DFT results

compound & system & functional & result \\
\hline
second intermediate in the aqueous cleavage of the Si-N bond of Si(NH2)3-N(SiH3)2 (a cluster model of silicon nitride) by acetic acid & 3 further explicit waters, etchant at 1 mol/L, associative path; at this point: adduct & B3LYP-D4/C-PCM & length of the Si–N bond to the leaving group 1.758 Å; silicon–oxygen distance in the new bond 1.648 Å; angle θ between the newly formed bond and the bond to the leaving group (LG) 114 degrees \\
the first transition state in the aqueous cleavage of the Si-N bond of Si(NHSiH3)(OSiH3)(OH)-NHSiH3 (a cluster model of silicon oxynitride) by water & 3 further explicit waters, in pure water, associative path; at this point: Si-O forms and 2 H transfers & B3LYP-D4/C-PCM & length of the Si–N bond to the leaving group 1.773 Å; magnitude of the imaginary frequency ν‡ 694 cm⁻¹; interatomic distance r(Si-O) for the developing bond 1.831 Å; ∠(incoming group···central atom–leaving group) 88 degrees \\
first transition state in the aqueous cleavage of the Si-N bond of Si(NH2)3-N(SiH3)2 (a cluster model of silicon nitride) by HF with H3O⁺ & 3 further explicit waters, etchant at 1 mol/L, its parts already together, associative path; at this point: Si-O forms & B3LYP-D4/C-PCM & length of the Si–N bond to the leaving group 1.689 Å; magnitude of the imaginary frequency ν‡ 40 cm⁻¹; interatomic distance r(Si-O) for the developing bond 3.158 Å; ∠(incoming group···central atom–leaving group) 85 degrees \\
the gas-phase reaction Si(CH3)2(N(CH3)2)2 + Si(OCH3)(OSiH3)3 → Si(CH3)2(OCH3)(N(CH3)2) + Si(OSiH3)3(N(CH3)2) & second reactant: a molecular model of a methoxy group; surface modeled: silica & ωB97X-D3(BJ) & length of the reacting Si–N bond in the first reactant 1.73 Å; Mayer bond order of the first reactant's reacting silicon–nitrogen bond 1.09; first reactant's Hirshfeld charge on silicon 0.43 e; R_Si–O (reacting bond in reactant 2) 1.62 Å; MBO(Si–O) for the reacting bond in the second reactant 1.24; Hirshfeld stockholder charge on the Si atom where the second reactant reacts 0.6 e \\
the second transition state in the aqueous cleavage of the Si-N bond of Si(OSiH3)2(OH)-NHSiH3 (a cluster model of silicon oxynitride) by acid hydrolysis with H3O⁺ & 3 further explicit waters, etchant at 1 mol/L, associative path; at this point: Si-N breaks and H transfer & B3LYP-D4/C-PCM & length of the Si–N bond to the leaving group 2.524 Å; magnitude of the imaginary frequency ν‡ 162 cm⁻¹ \\
the first transition state in the aqueous cleavage of the Si-N bond of Si(NH2)2F-NHSiH3 (a cluster model of silicon nitride) by water (helped by F⁻) & 3 further explicit waters, etchant at 1 mol/L, associative path; at this point: Si-O forms and H transfer & B3LYP-D4/C-PCM & length of the Si–N bond to the leaving group 1.717 Å; magnitude of the imaginary frequency ν‡ 116 cm⁻¹; interatomic distance r(Si-O) for the developing bond 2.380 Å; ∠(incoming group···central atom–leaving group) 81 degrees \\
first transition state in the aqueous cleavage of the Si-N bond of Si(NHSiH3)3-NH2 (a cluster model of silicon nitride) by H2O2 (keeping its O-O bond) & 3 further explicit waters, etchant at 1 mol/L, associative path; at this point: Si-O forms & B3LYP-D4/C-PCM & length of the Si–N bond to the leaving group 1.840 Å; magnitude of the imaginary frequency ν‡ 68 cm⁻¹; interatomic distance r(Si-O) for the developing bond 2.511 Å; ∠(incoming group···central atom–leaving group) 75 degrees \\
second activated complex in the rupture of the Si–N bond of SiF$_{3}$–NH$_{2}$ (a cluster mimicking silicon nitride) by OH⁻ in aqueous medium & 3 further explicit waters, etchant at 1 mol/L, associative path; at this point: 2 H transfers & B3LYP-D4/C-PCM & length of the Si–N bond to the leaving group 1.695 Å; magnitude of the imaginary frequency ν‡ 442 cm⁻¹ \\
first transition state in the aqueous cleavage of the Si-N bond of Si(SiH3)(NH2)2-NHSiH3 (a cluster model of silicon-rich nitride) by water & 3 further explicit waters, in pure water, associative path; at this point: Si-O forms & B3LYP-D4/C-PCM & length of the Si–N bond to the leaving group 1.715 Å; magnitude of the imaginary frequency ν‡ 43 cm⁻¹; interatomic distance r(Si-O) for the developing bond 2.667 Å; ∠(incoming group···central atom–leaving group) 78 degrees \\
first transition state in the aqueous cleavage of the Si-N bond of SiF2-NH in the ring SiF2NH(SiH2NH)2 (a cluster model of silicon nitride) by F⁻ & 3 further explicit waters, etchant at 1 mol/L, associative path; at this point: Si-O forms and H transfer & B3LYP-D4/C-PCM & length of the Si–N bond to the leaving group 1.715 Å; magnitude of the imaginary frequency ν‡ 134 cm⁻¹; interatomic distance r(Si-O) for the developing bond 2.423 Å; ∠(incoming group···central atom–leaving group) 80 degrees \\
transition state of the gas-phase silylation Ti(N(CH3)2)3Cp + Si2H6 → Ti(N(CH3)2)2(SiH3)Cp + SiH3N(CH3)2 & via the spin-singlet route & ωB97X-D3(BJ) & Si···N separation in the nascent bond 1.85 Å; Mayer bond order of the incipient Si···N bond 0.74 \\
third intermediate in the aqueous cleavage of the Si-N bond of Si(NH2)2F-NHSiH3 (a cluster model of silicon nitride) by water (helped by acetic acid) & 3 further explicit waters, etchant at 1 mol/L, associative path; at this point: adduct & B3LYP-D4/C-PCM & length of the Si–N bond to the leaving group 1.943 Å; silicon–oxygen distance in the new bond 1.639 Å; angle θ between the newly formed bond and the bond to the leaving group (LG) 94 degrees \\